Computed values

- rock salt lithium chloride in Fm-3m, (001) facet, 7.7 Å thick: LAK ionization potential 7.49 eV
- Na₆Cl₅Br in P2/m, neutral Na vacancy (VNa) (site 4 of 4), 24-atom supercell, referenced to the pure elements: PBE defect formation energy 4.61 eV
- InTe in Fm-3m, (001) surface, 6.3 Å film: PBE work function 4.33 eV
- Bi2O2Se in I4/mmm, neutral Bi vacancy, 25-atom cell, from the pure elements: rev-vdW-DF2 defect formation energy 4.53 eV
- RhCo₄ in Immm, (010) facet, 3.5 Å thick: PBEsol density of states within about 0.2 eV of the Fermi level 1.403 states/eV per atom, spin polarisation near the Fermi level -53.84 %, largest spin moment on one atom 1.838 μB
- TaMoN2 in P-3m1, C substituting for N, 12.5% C: RPBE density of states within about 0.4 eV of the Fermi level 0.356 states/eV per atom
- SnSi2S5O in P1: PBEsol volume 21.8 Å³ per atom
- AlPb₂TaO₆ in Pmm2, neutral O vacancy (VO) (site 2 of 5), calculated in a cell of 40 atoms: PBEsol mean outward shift of the defect site's first shell of neighbours 0.203 Å, largest shift of a host atom 0.203 Å